orthorhombic AgInS2 (silver indium sulfide) in Pna21, (010) slab, t_film = 4.1 Å
functional: SCAN
electron affinity: 3.88 eV

CuPt-ordered In0.5Ga0.5Sb
functional: r²SCAN
theoretical gap between filled and empty levels: 0.000 eV

monoclinic ordered Zr0.5Ti0.5O2 in P2/c, neutral O vacancy (next to 1 Ti and 2 Zr), 36-atom supercell, referenced to the pure elements
functional: r²SCAN
remark: doubtful: it includes the strain energy of another functional's geometry
defect formation energy: 6.25 eV

(100) orthorhombic Ag1 Ca1 surface in Cmcm, t_film = 8.2 Å
functional: WC
work function: 2.93 eV

thenardite (Na2SO4) in Fddd
functional: GGA-PBEsol
energy of formation: -1.91 eV per atom
experiment: formation enthalpy = -330.9 kcal/mol (V, 298 K)

trigonal ordered In0.5Ga0.5Se in P-3m1, Fe on the Ga site, -1.2% equibiaxial strain parallel to (0001), Fe doping level 12.5%
functional: LDA
remark: doubtful
net spin moment of the cell: 3.075 μB
largest spin moment on one atom: 3.030 μB

orthorhombic Co1 Cu1 Ge2 in Pmn21
functional: GGA-PBEsol
volume: 13.5 Å³ per atom

(001) rutile tin dioxide surface, t_film = 4.8 Å
functional: SCAN
theoretical band gap: 0.86 eV
experiment: SnO2 (P42/mnm): band gap = 3.6 eV (n-type)